Calculated properties

wurtzite AlN (P63mc), Li on Al's site next to Sc on Al's site, charge +1, spin 3/2, about Cs symmetry, nucleus: Al with 4 N at 1.85 to 1.91 Å, 1.91 Å from the atom with the most spin, mean of 2 alike by DD-PBE0 on HSE06 geometries -> aluminum-27 nuclear quadrupole coupling eQV_zz/h 5.04 MHz, atomic spin population (Voronoi partitioning) -0.003 electrons